Simulation summary

| Crystal | Space group | System | Functional | Remark | Surface energy σ [J m-2] |
|---|---|---|---|---|---|
| TaOsSb | F-43m | (110) surface, 8.7 Å film | LDA | doubtful: it includes the strain energy of another functional's geometry | 2.4 |
| Y3Bi2S | P-3m1 | (10-10) surface plane, 14.6 Å thick film | r2SCAN+SOC | doubtful: it includes the strain energy of another functional's geometry | 1.2 |
| TiIr8 | I4/mmm | (110) surface plane, 17.2 Å thick film | LDA | doubtful: it includes the strain energy of another functional's geometry | 3.8 |
| CoPt2Ni | R-3m | (11-20) surface plane, 8.0 Å thick film | HISS | doubtful: it includes the strain energy of another functional's geometry | 2.1 |